Computed values

compound	system	functional	remark	result
amorphous oxide of In and Zn in the atomic ratio 1:2	O atom (bonded to 1 In and 3 Zn; 2.99 Å from the defect) at interstitial H (charge -1; as H on metal; nearest metals Zn at 1.6 Å, In at 1.8 Å, Zn at 2.3 Å, Zn at 3.3 Å and In at 3.4 Å)	r2SCAN	such values missed their lab check; a learned potential made the glass; usually not the lowest form at this charge	¹⁷O quadrupole coupling constant (C_Q) 2.94 MHz; η (EFG) 0.86
amorphous oxide of In and Ga in the atomic ratio 1:1	O atom (bonded to 3 In and 1 Ga; to 2 In and 2 Ga without the defect; 4.00 Å from the defect) at an O vacancy with one H 3.2 Å away (charge -1; as H on metal; the missing O was bonded to 1 In and 2 Ga; the metals nearest to the vacant site are In at 1.7 Å, Ga at 1.7 Å, Ga at 2.2 Å, Ga at 2.6 Å and Ga at 3.5 Å)	HSE06 on r2SCAN geometries	such values missed their lab check; a learned potential made the glass; metals trap two of the electrons, and in HSE06 such forms are almost never as stable as charge +1; includes a lasting rearrangement of the glass	¹⁷O quadrupole coupling constant (C_Q) 2.07 MHz
amorphous oxide of Ga and Zn in the atomic ratio 1:2	O atom (bonded to 1 Ga and 3 Zn; 3.87 Å from the defect) at an O vacancy (charge 0; the missing O was bonded to 1 Ga and 3 Zn; nearest metals Ga at 1.4 Å, Zn at 1.6 Å, Zn at 2.2 Å, Zn at 2.3 Å and Zn at 3.2 Å)	r2SCAN	such values missed their lab check; a learned potential made the glass	¹⁷O quadrupole coupling constant (C_Q) 3.07 MHz; η (EFG) 0.73
a-In–Ga–Zn–O with cation ratio In:Ga:Zn = 1:3:6	O atom (bonded to 1 In and 3 Zn; 3.81 Å from the defect) at interstitial H (charge -1; as a hydroxyl; nearest metals Zn at 2.6 Å, Zn at 2.6 Å, Zn at 2.6 Å, Ga at 2.7 Å and Zn at 2.7 Å)	HSE06 on r2SCAN geometries	such values missed their lab check; a learned potential made the glass; metals trap two of the electrons, and in HSE06 such forms are almost never as stable as charge +1; includes a lasting rearrangement of the glass; the sign means little, as η is near 1	¹⁷O quadrupole coupling constant (C_Q) 1.46 MHz
amorphous oxide of Ga and Zn in the atomic ratio 5:1	O atom (bonded to 4 Ga; 3.14 Å from the defect) at an O vacancy (charge 0; the missing O was bonded to 3 Ga; nearest metals Ga at 1.5 Å, Ga at 1.7 Å, Ga at 2.9 Å, Ga at 3.0 Å and Zn at 3.5 Å)	HSE06 on r2SCAN geometries	such values missed their lab check; a learned potential made the glass	¹⁷O quadrupole coupling constant (C_Q) 2.44 MHz
amorphous oxide of In and Ga in the atomic ratio 2:1	O atom (bonded to 2 In and 2 Ga; 2.91 Å from the defect) at an O vacancy holding one H (charge -1; as H on metal; the missing O was bonded to 1 In and 2 Ga; nearest metals In at 1.5 Å, Ga at 2.1 Å, Ga at 2.1 Å, In at 3.2 Å and Ga at 3.4 Å)	LAK on r2SCAN geometries	such values missed their lab check; a learned potential made the glass; the structure isn't a minimum in HSE06; it may ionize in a larger cell; metals trap two of the electrons, and in HSE06 such forms are almost never as stable as charge +1	¹⁷O quadrupole coupling constant (C_Q) 1.47 MHz
a-In–Ga–Zn–O with cation ratio In:Ga:Zn = 3:2:1	O atom (bonded to 1 In and 2 Ga; 3.09 Å from the defect) at interstitial H (charge +1; as a hydroxyl; nearest metals Ga at 2.4 Å, Zn at 2.7 Å, In at 2.7 Å, Ga at 2.8 Å and In at 3.2 Å)	LAK on r2SCAN geometries	such values missed their lab check; a learned potential made the glass	¹⁷O quadrupole coupling constant (C_Q) 5.03 MHz
a-In–Ga–Zn–O with cation ratio In:Ga:Zn = 1:4:1	O atom (bonded to 1 Ga and 3 Zn at 1.85 to 2.05 Å), quenched, defect-free, sample ID 4	r2SCAN	such values missed their lab check; a learned potential made the glass; the sign means little, as η is near 1	¹⁷O quadrupole coupling constant (C_Q) -2.67 MHz; η (EFG) 1
amorphous oxide of Ga and Zn in the atomic ratio 2:1	O atom (bonded to 1 Ga and 2 Zn; 3.86 Å from the defect) at an O vacancy holding two H (charge +2; as one H on metal and a hydroxyl; the missing O was bonded to 2 Ga and 1 Zn; nearest metals Ga at 1.8 Å, Ga at 1.9 Å, Zn at 3.2 Å, Ga at 3.4 Å and Ga at 3.5 Å)	LAK on r2SCAN geometries	such values missed their lab check; a learned potential made the glass	¹⁷O quadrupole coupling constant (C_Q) -3.94 MHz
a-In–Ga–Zn–O with cation ratio In:Ga:Zn = 1:2:1	O atom (bonded to 2 Ga and 1 Zn at 1.84 to 2.03 Å), quenched, defect-free, sample ID 5	HSE06 on r2SCAN geometries	such values missed their lab check; a learned potential made the glass	¹⁷O quadrupole coupling constant (C_Q) 5.41 MHz
amorphous In2O3	O atom (bonded to 3 In at 2.06 to 2.14 Å) (the higher in coupling of 2 such), defect-free, quenched sample 6	r2SCAN	such values missed their lab check; a learned potential made the glass	¹⁷O quadrupole coupling constant (C_Q) 5.15 MHz; η (EFG) 0.66
amorphous oxide of In and Zn in the atomic ratio 2:1	O atom (bonded to 3 In and 1 Zn; 3.17 Å from the defect) at an O vacancy (charge +2; the missing O was bonded to 3 In and 1 Zn; nearest metals Zn at 2.0 Å, In at 2.4 Å, In at 2.5 Å, In at 2.6 Å and In at 3.3 Å)	r2SCAN	such values missed their lab check; a learned potential made the glass; the sign means little, as η is near 1	¹⁷O quadrupole coupling constant (C_Q) 1.44 MHz; η (EFG) 0.90
amorphous oxide of Ga and Zn in the atomic ratio 1:5	O atom (bonded to 4 Zn; 3.47 Å from the defect) at interstitial H (charge -1; as a hydroxyl; nearest metals Zn at 2.3 Å, Zn at 2.3 Å, Zn at 2.4 Å, Zn at 2.4 Å and Zn at 2.5 Å)	r2SCAN	such values missed their lab check; a learned potential made the glass; it may ionize in a larger cell; metals trap two of the electrons, and in HSE06 such forms are almost never as stable as charge +1; includes a lasting rearrangement of the glass	¹⁷O quadrupole coupling constant (C_Q) 2.90 MHz; η (EFG) 0.28
amorphous oxide of In and Ga in the atomic ratio 1:5	O atom (bonded to 2 In and 1 Ga at 1.82 to 2.13 Å), quenched, defect-free, sample ID 7	HSE06 on r2SCAN geometries	such values missed their lab check; a learned potential made the glass	¹⁷O quadrupole coupling constant (C_Q) 5.26 MHz
a-In–Ga–Zn–O with cation ratio In:Ga:Zn = 5:1:3	O atom (bonded to 1 In, 1 Ga and 2 Zn; 3.34 Å from the defect) at interstitial H (charge -1; as a hydroxyl; nearest metals Zn at 2.6 Å, Zn at 2.6 Å, In at 2.6 Å, In at 2.6 Å and Ga at 2.7 Å)	LAK on r2SCAN geometries	such values missed their lab check; a learned potential made the glass; metals trap two of the electrons, and in HSE06 such forms are almost never as stable as charge +1; includes a lasting rearrangement of the glass	¹⁷O quadrupole coupling constant (C_Q) -2.59 MHz
amorphous In-Ga oxide (In:Ga = 1:2)	O atom (bonded to 1 In and 2 Ga; 2.90 Å from the defect) at interstitial H (charge -1; as H on metal; nearest metals In at 1.8 Å, In at 1.9 Å, Ga at 2.6 Å, Ga at 3.0 Å and Ga at 3.1 Å)	HSE06 on r2SCAN geometries	such values missed their lab check; a learned potential made the glass; usually not the lowest form at this charge; includes a lasting rearrangement of the glass	¹⁷O quadrupole coupling constant (C_Q) 5.44 MHz
amorphous oxide of In and Zn in the atomic ratio 1:5	O atom (bonded to 2 In and 2 Zn; 3.15 Å from the defect) at interstitial H (charge -1; as H on metal; nearest metals Zn at 1.6 Å, In at 1.9 Å, Zn at 2.2 Å, Zn at 3.1 Å and In at 3.2 Å)	LAK on r2SCAN geometries	such values missed their lab check; a learned potential made the glass; usually not the lowest form at this charge; includes a lasting rearrangement of the glass	¹⁷O quadrupole coupling constant (C_Q) -3.14 MHz
amorphous Ga2O3	O atom (bonded to 4 Ga at 1.83 to 2.31 Å), quenched, defect-free, sample ID 5	HSE06 on r2SCAN geometries	such values missed their lab check; a learned potential made the glass	¹⁷O quadrupole coupling constant (C_Q) -3.41 MHz
amorphous In-Ga-Zn oxide (In:Ga:Zn = 2:3:1)	O atom (bonded to 2 In, 1 Ga and 1 Zn; 3.05 Å from the defect) at interstitial H (charge -1; as H on metal; nearest metals In at 1.8 Å, Ga at 1.9 Å, In at 2.5 Å, Zn at 2.6 Å and In at 3.2 Å)	r2SCAN	such values missed their lab check; a learned potential made the glass; usually not the lowest form at this charge	¹⁷O quadrupole coupling constant (C_Q) 5.63 MHz; η (EFG) 0.33
amorphous oxide of In and Ga in the atomic ratio 3:1	O atom (bonded to 3 In; 3.26 Å from the defect) at interstitial H (charge -1; as a hydroxyl; nearest metals In at 2.5 Å, In at 2.6 Å, In at 2.8 Å, In at 3.0 Å and In at 3.3 Å)	HSE06 on r2SCAN geometries	such values missed their lab check; a learned potential made the glass; it may ionize in a larger cell; metals trap two of the electrons, and in HSE06 such forms are almost never as stable as charge +1	¹⁷O quadrupole coupling constant (C_Q) 3.77 MHz
a-In–Ga–Zn–O with cation ratio In:Ga:Zn = 2:1:1	O atom (bonded to 1 In, 2 Ga and 1 Zn; 2.78 Å from the defect) at an O vacancy (charge +2; the missing O was bonded to 2 In and 1 Ga; nearest metals In at 2.0 Å, In at 2.3 Å, Ga at 2.5 Å, In at 3.1 Å and In at 3.4 Å)	LAK on r2SCAN geometries	such values missed their lab check; a learned potential made the glass; includes a lasting rearrangement of the glass	¹⁷O quadrupole coupling constant (C_Q) 2.30 MHz
a-In–Ga–Zn–O with cation ratio In:Ga:Zn = 3:1:1	O atom (bonded to 2 In and 1 Zn; 2.64 Å from the defect) at an O vacancy with one H 3.4 Å away (charge -1; as H on metal; the missing O was bonded to 2 In, 1 Ga and 1 Zn; the metals nearest to the vacant site are In at 1.9 Å, In at 1.9 Å, In at 2.5 Å, Zn at 2.5 Å and Ga at 3.3 Å)	r2SCAN	such values missed their lab check; a learned potential made the glass; metals trap two of the electrons, and in HSE06 such forms are almost never as stable as charge +1	¹⁷O quadrupole coupling constant (C_Q) 4.53 MHz; η (EFG) 0.49
amorphous InGaZnO4 (cooled at 3 K/ps)	O atom (bonded to 1 In, 1 Ga and 1 Zn; 3.02 Å from the defect) at an O vacancy holding one H (charge -1; as H on metal; the missing O was bonded to 1 In, 1 Ga and 1 Zn; nearest metals Zn at 1.7 Å, In at 2.0 Å, Ga at 2.6 Å, Ga at 3.4 Å and Ga at 3.6 Å)	HSE06 on r2SCAN geometries	such values missed their lab check; a learned potential made the glass; metals trap two of the electrons, and in HSE06 such forms are almost never as stable as charge +1	¹⁷O quadrupole coupling constant (C_Q) 5.54 MHz
amorphous oxide of In and Zn in the atomic ratio 1:3	O atom (bonded to 2 In and 2 Zn at 1.98 to 2.24 Å), quenched, defect-free, sample ID 6	r2SCAN	such values missed their lab check; a learned potential made the glass	¹⁷O quadrupole coupling constant (C_Q) 2.86 MHz; η (EFG) 0.37
a-In–Ga–Zn–O with cation ratio In:Ga:Zn = 10:1:1	O atom (bonded to 3 In; 2.77 Å from the defect) at two interstitial H from a split H2 (charge 0; as one H on metal and a hydroxyl; the metals nearest to either H are In at 1.9 Å, In at 2.0 Å, In at 2.5 Å, In at 2.6 Å and In at 2.7 Å)	HSE06 on r2SCAN geometries	such values missed their lab check; a learned potential made the glass	¹⁷O quadrupole coupling constant (C_Q) 5.28 MHz
amorphous oxide of Ga and Zn in the atomic ratio 1:1	O atom (neighbours Ga at 1.83 Å (which has 4 O), Zn at 1.95 Å (4 O), Zn at 1.96 Å (4 O); 3.17 Å from the defect) at an O vacancy holding one H (charge -1; as H on metal; the missing O was bonded to 2 Ga and 1 Zn; nearest metals Ga at 1.8 Å, Ga at 1.8 Å, Zn at 2.4 Å, Zn at 3.0 Å and Zn at 3.3 Å)	LAK on r2SCAN geometries	such values missed their lab check; a learned potential made the glass; metals trap two of the electrons; the sign means little, as η is near 1	¹⁷O quadrupole coupling constant (C_Q) -2.21 MHz; η (EFG) 0.92
a-In–Ga–Zn–O with cation ratio In:Ga:Zn = 1:1:2	O atom (neighbours Zn at 1.92 Å (which has 4 O), In at 2.16 Å (5 O), Zn at 2.29 Å (5 O), In at 2.30 Å (6 O); 3.09 Å from the defect) at an O vacancy holding one H (charge +1; as H on metal; the missing O was bonded to 1 In, 1 Ga and 2 Zn; nearest metals Ga at 1.8 Å, Zn at 2.2 Å, In at 2.5 Å, Zn at 2.9 Å and Ga at 3.2 Å)	r2SCAN	such values missed their lab check; a learned potential made the glass	¹⁷O quadrupole coupling constant (C_Q) -2.39 MHz; η (EFG) 0.63
a-In–Ga–Zn–O with cation ratio In:Ga:Zn = 1:3:2	O atom (bonded to 1 In, 1 Ga and 2 Zn; 2.85 Å from the defect) at an O vacancy holding one H (charge +1; as H on metal; the missing O was bonded to 2 In and 1 Ga; nearest metals In at 1.9 Å, In at 2.1 Å, Ga at 2.8 Å, Zn at 3.3 Å and Ga at 3.4 Å)	r2SCAN	such values missed their lab check; a learned potential made the glass	¹⁷O quadrupole coupling constant (C_Q) -2.11 MHz; η (EFG) 0.69
amorphous oxide of In and Zn in the atomic ratio 5:1	O atom (bonded to 3 In; 3.15 Å from the defect) at an O vacancy (charge 0; the missing O was bonded to 2 In and 2 Zn; nearest metals In at 1.6 Å, Zn at 1.9 Å, In at 2.2 Å, Zn at 2.7 Å and In at 3.8 Å)	HSE06 on r2SCAN geometries	such values missed their lab check; a learned potential made the glass; it may ionize in a larger cell	¹⁷O quadrupole coupling constant (C_Q) 2.99 MHz
amorphous oxide of In and Zn in the atomic ratio 1:1	O atom (of a hydroxyl; neighbours Zn at 1.90 Å (which has 4 O), Zn at 2.03 Å (4 O), In at 2.35 Å (5 O); H at 1.002 Å; 1.0 Å from the defect) at interstitial H (charge +1; as a hydroxyl; nearest metals Zn at 2.5 Å, Zn at 2.5 Å, In at 2.7 Å, In at 3.0 Å and In at 3.0 Å)	HSE06 on r2SCAN geometries	such values missed their lab check; a learned potential made the glass	¹⁷O quadrupole coupling constant (C_Q) -4.34 MHz; η (EFG) 0.08